First-principles data

| Compound | System | Method | Wiberg bond order from Pb to F | Wiberg bond order from Pb to hydroxide | Wiberg bond order from Pb to water |
|---|---|---|---|---|---|
| [PbF(OH)(H2O)2] species in an aqueous medium | seesaw, singlet | ωB97M-V/SMD//B3LYP-D4 with no outer waters | 0.42 | 0.56 | 0.17 |